Crystal  Symmetry  Case  Theory  Result
PtAg6  R-3m  compare: mixture  RPBE  E_g (RPBE) 0.00 eV
TiNi₆Zn(010) surface  #65  -  DFT (r2SCAN)  γ_surf 2.28 J/m²